Calculated properties

Crystal & Space group & Theory & Formation energy [eV/atom] \\
\hline
RhAsS & Pmn2$_1$ & r²SCAN & -0.71 \\